Simulation summary

According to r²SCAN+rVV10, Y substituting for Hf at the 180° domain wall on (010) in ferroelectric orthorhombic (Pca2_1) Hf0.5Zr0.5O2 (with the tetragonal pattern kept and the polar layers in register, cations ordered in planes that alternate along c, at -2% biaxial strain across the polar axis, charge -1, defect at (0, 0, 0) of the non-polar parent's cell, one defect per 53 Å² of wall) has a shortest bond of Y (at its best place at the wall) of 2.19 Å, a Bader charge of Y (at its best place at the wall) of 2.25 e, a shortest bond of Y (in its preferred domain) of 2.14 Å and a Bader charge of Y (in its preferred domain) of 2.24 e.